## freestanding (100)-oriented ZrO2 thin film 2 cation layers thick, cut from the ferroelectric orthorhombic Pca2_1 phase, polar c direction, relaxed lateral lattice parameters, as-cut area basis, both faces bare
HSE06 on r²SCAN+rVV10 geometries results
remark: not checked against measurements
bulk energy difference ΔE, parent phase minus monoclinic (P21/c) phase: 62.7 meV per cation

## free-standing HfO2 slab (parent phase: tetragonal P42/nmc, orientation: (001), cation layers: 6), top and bottom surfaces each with 2 H2O added per 25 Å², Miller indices of the 3.6 × 3.6 × 5.2 Å cell
PBEsol on r²SCAN+rVV10 geometries results
remark: not checked against measurements
bulk energy difference ΔE, parent phase minus monoclinic (P21/c) phase: 134.8 meV per cation

## a free-standing (112) film of 8 cation layers cut from tetragonal (P42/nmc) Hf0.5Zr0.5O2, indexed on a 3.6 × 3.6 × 5.2 Å cell, Hf and Zr in alternate planes, with 3 HCl taken up on each face per 37 Å² cell
PBEsol on r²SCAN+rVV10 geometries results
remark: not checked against measurements
bulk energy difference ΔE, parent phase minus monoclinic (P21/c) phase: 106.6 meV per cation